## Sc4CO3 (C2/m)
r²SCAN results
density: 4.36 g/cm³
energy above competing phases: 7 meV/atom
cohesive energy: 6.75 eV/atom
states at Fermi level: 0.30 per eV per atom

## TbNiSn (Pnma)
r²SCAN results
density: 9.18 g/cm³
energy above competing phases: -40 meV/atom
states at Fermi level: 0.56 per eV per atom